Calculated properties

formula & case & functional & on-site force constant of Cl along the softest direction [eV/Å²] & intermediate principal on-site spring constant k$_{mid}$ of chlorine [eV/Å²] & on-site spring constant k$_{max}$ of chlorine in the direction of greatest stiffness [eV/Å²] \\
\hline
4H-SiC & point defect Cl$_{\mathrm{i}}$, 4H polytype, charge +1 & DFT-PBEsol & 5.4 & 17.7 & 47.6 \\